DFT results

gaseous Co(phen)(acac)2, from the crystal with space group Pbcn, 4 formula units per primitive cell; r2SCAN on an unrelaxed geometry taken from a crystal; relative energy of S = 1/2, referenced to S = 3/2: 50 kJ/mol; relative energy of S = 5/2, referenced to S = 3/2: 175 kJ/mol